Calculated properties

Calculations on PtPaSi (#187) with r²SCAN yield an E_form of -1.05 eV per atom.